[harmonic transition-state theory on r²SCAN+rVV10//rev-vdW-DF2] the reaction Ti(CH2)(CH3)* → Ti(CH3)* + CH2* on Si-terminated C49-TiSi2(021) (axes a < c < b) (remark: the same calculation in rev-vdW-DF2 missed its lab check on barriers): log10 of the forward rate constant in s⁻¹ (200 °C) = 2.8, log10 of the forward rate constant in s⁻¹ (300 °C) = 4.5, log10 of the forward rate constant in s⁻¹ (400 °C) = 5.8, log10 of the backward rate constant in s⁻¹ (300 °C, per site at unit coverages) = 6.3
[DFT (r2SCAN)] molybdenum, defect pair of a substitutional Ta atom and the vacancy, in the lowest form on its migration path (remark: a rival form or path lies close; the same calculation in PBEsol missed its lab check): lowest principal value of the elastic dipole (positive if it expands the crystal) = -6.0 eV, middle principal value of the elastic dipole (positive if it expands the crystal) = -6.0 eV, highest principal value of the elastic dipole (positive if it expands the crystal) = -5.8 eV
[ωB97M-V//r²SCAN+rVV10 with a CCSD(T) cluster correction] amorphous SiO₂ with an OH coverage of 4.1 nm⁻², etch step (*O)2SiF2 + HF(g) → (*O)SiF3 + *OH (HF breaking the Si-O back bond; once the site has reacted with 1 HF), at a site where one Si atom starts bonded to F at 1.57, F at 1.58, O at 1.59, O at 1.61 Å, 1.45 nm² cell (remark: r2SCAN+rVV10 missed its lab check on barriers; one patch of a glass that a learned potential made; one site of one small amorphous model; the surface is metastable, as it has a lower form): activation barrier (from the adsorbed state) = 1.53 eV, transition-state energy (relative to the separated reactants) = 0.94 eV, reverse barrier = 1.54 eV
[r²SCAN+rVV10] organosilica glass (SiCOH) with Si:CH3 = 3:1 (model composition Si₃₀C₁₀O₅₅H₃₀), one NH3 molecule, at one cell's lowest site, centred 2.63 Å from the nearest atom of the undisturbed glass, closest contact H to O 2.51 Å (remark: not checked against measurements; the glass is a bond-switching model): solution energy (from the free gas, negative if bound) = -0.45 eV, zero-point correction to the solution energy = 0.05 eV
[hybrid DFT (HSE06)] HfZrO4 [P-1], C on O's site, an ordered alloy, on the 2i site with 1 Hf + 2 Zr + 1 O neighbours at a mean 2.20 Å (remark: a charge may not be stable; the host's gap may be too narrow): transition level above valence band (0/-1) = 3.27 eV, transition level below conduction band (0/-1) = 2.18 eV, transition level above valence band (-1/-2) = 3.41 eV, transition level below conduction band (-1/-2) = 2.04 eV
[rev-vdW-DF2 on r²SCAN+rVV10 geometries] Si₅₂N₅₆H₁₆ supercell representing Si-rich amorphous SiN:H with 13 at% H, reaction Si-H + HF → Si-F + H2 of one molecule with one Si-H bond, lowest found in a search over such bonds (remark: the same calculation in r2SCAN+rVV10 missed its lab check on reaction energies; the glass is a bond-switching model): reaction energy (from the free gas and the empty glass, with the by-product removed to the gas, negative if favourable) = -1.49 eV
[DFT (r2SCAN)] a-InGaZnO₄ obtained at a quenching rate of 270 K ps⁻¹, H atom (of a hydroxyl; nearest O at 0.972 and 2.20 Å; its O has Zn at 1.95 Å (which has 4 O), Zn at 2.11 Å (5 O), In at 2.35 Å (5 O)) at interstitial H (charge -1; as a hydroxyl; nearest metals Zn at 2.4 Å, Zn at 2.5 Å, In at 2.7 Å, In at 2.8 Å and Ga at 3.2 Å) (remark: such values missed their lab check, which had only other elements; a learned potential made the glass; metals trap two of the electrons, and in HSE06 such forms are almost never as stable as charge +1): quadrupole coupling C_Q of ²H = 0.280 MHz, field-gradient asymmetry η = 0.01
[ωB97M-V with measured sublimation enthalpies] the reaction RuO4(g) + 8 N2H4(g) → Ru(s) + 8 NHNH(g) + 4 H2(g) + 4 H2O(g) (remark: this method missed its lab check): reaction enthalpy at 298 K = -0.32 eV
[HSE06 on r²SCAN geometries] non-crystalline Ga-Zn oxide of metal composition Ga:Zn = 1:2, O atom (neighbours Ga at 1.87 Å (which has 4 O), Ga at 1.89 Å (4 O), Zn at 2.01 Å (3 O); 2.61 Å from the defect) at an O vacancy (charge +1; the missing O was bonded to 4 Zn; nearest metals Zn at 1.8 Å, Zn at 2.4 Å, Zn at 2.5 Å, Zn at 2.5 Å and Ga at 3.2 Å) (remark: a learned potential made the glass; this form is never the stable one in HSE06): net s spin on the atom (in its PAW sphere) = 0.009 electrons, net p spin on the atom (in its PAW sphere) = 0.035 electrons
[r²SCAN+rVV10] porous carbon-doped oxide (SiCOH) with a methyl-to-silicon ratio of 2:3 (Si₂₇C₁₈O₄₅H₅₄ supercell), one Ar atom, at one cell's bottleneck, centred 2.81 Å from the nearest atom of the undisturbed glass, closest contact Ar to H 2.88 Å (remark: the glass is a bond-switching model; the top is approximate, as no saddle converged): length of the hop over the barrier = 2.2 Å, largest net move of an atom of the glass in the hop over the barrier = 0.1 Å, barrier of that single hop from its shallower side (at coarser settings) = 0.01 eV, barrier of that single hop from its deeper side (at coarser settings) = 0.01 eV
[DFT (r2SCAN)] amorphous InGaZnO_x (In/Ga/Zn molar ratio 3/1/2), In atom (bonded to 5 O; 3.93 Å from the defect) at interstitial H (charge -1; as H on metal; nearest metals Zn at 1.7 Å, In at 1.9 Å, Ga at 2.4 Å, Zn at 3.2 Å and In at 3.3 Å) (remark: such values missed their lab check, which had only other elements; a learned potential made the glass; usually not the lowest form at this charge; the sign means little, as η is near 1): quadrupole coupling C_Q of ¹¹⁵In = 127 MHz, field-gradient asymmetry η = 0.91
[dielectric-dependent range-separated hybrid r²SCAN] Ge_S in free-standing monolayer 2H-WS₂ (remark: such values missed their lab check): transition level above valence band (+1/0) = 0.36 eV, transition level below conduction band (+1/0) = 2.57 eV, transition level relative to the vacuum level (+1/0) = -6.07 eV, transition level above valence band (0/-1) = 1.62 eV, transition level below conduction band (0/-1) = 1.31 eV, transition level relative to the vacuum level (0/-1) = -4.82 eV